First-principles data

[HSE06@PBE] rhombohedral boron nitride, two-dimensional crystal, 1 layer: CBM depth below vacuum = 0.98 eV [experiment: BN (cubic, F-43m): electron affinity = -0.3 eV]
[PBEsol] fluorite cadmium fluoride [Fm-3m, No. 225], (111) surface plane, 9.5 Å film: CBM depth below vacuum = 5.31 eV [experiment: CdF2 (fluorite, Fm-3m): electron affinity = 4 eV (single crystal, photoemission yield)]
[PBEsol] CsO [Immm], (010) surface, 12.7 Å film: CBM depth below vacuum = 1.11 eV
[HSE06@PBE] rocksalt magnesium sulfide, (110) surface plane, 7.3 Å film: CBM depth below vacuum = 3.08 eV
[HSE06@PBE] thortveitite-type indium germanate [C2/m, No. 12], (110) surface plane, 10.6 Å film: CBM depth below vacuum = 5.66 eV
[PBE] ε-iron monosilicide [P2₁3, No. 198], (001) surface plane, 4.4 Å film (remark: doubtful): CBM depth below vacuum = 4.56 eV
[r2SCAN+rVV10] gold(I) iodide [P4₂/ncm, No. 138], two-dimensional crystal, 3 layers: CBM depth below vacuum = 3.42 eV
[rev-vdW-DF2] BaAl₂Te₄ [I422, No. 97], (100) surface plane, 8.5 Å film: CBM depth below vacuum = 3.51 eV